Calculated properties

crystal; space group; system; theory; remark; result; expt.
YPd6Al; No. 123; -; MACE-MPA-0 (machine-learned potential); -; "shear modulus (Hill average) 48.40 GPa; Young's modulus (Hill average) 129.9 GPa; elastic constant C11 186.8 GPa; elastic constant C12 110.5 GPa; elastic constant C13 117.2 GPa; elastic constant C33 171.3 GPa"; -
YSc2AlN4; No. 65; -; r²SCAN; -; energy of formation -1.84 eV/atom; -
Ba2AgP; No. 166; -; TPSSh; -; volume 39.1 Å³/atom; -
Ta3Ir5; No. 38; at 6 gigapascals; PBEsol; -; calculated band gap 0.00 eV; -
CaZnGe; No. 129; -; HSE06; -; calculated band gap 0.00 eV; -
FeSeS; No. 31; -; SOGGA; -; calculated band gap 0.56 eV; -
wurtzite ZnS; P63mc; -; TASK; -; calculated smallest direct gap 3.924 eV; band gap = 3.91 eV (2H, 2 K, gap at Gamma)
perovskite Ti3AlC; -; +1.2% isotropic strain within the (001) plane; PET-MAD-S 1.6 (machine-learned potential); -; volume 14.7 Å³/atom; -
Ge2As2S5; No. 164; -; DD-r²SCANH; -; calculated band gap 0.76 eV; -
Cs2Li2SnO4; No. 12; -; r²SCAN; -; volume 15.1 Å³/atom; -
SrZrP2O8; No. 12; -; r²SCAN; doubtful: two programs disagree under PBEsol; hole mass (harmonic mean over directions) 5.391 m_e; -
Nb2PtCu; No. 139; -; PBEsol; -; phonon-limited resistivity at 300 K 13.0 μΩ cm; -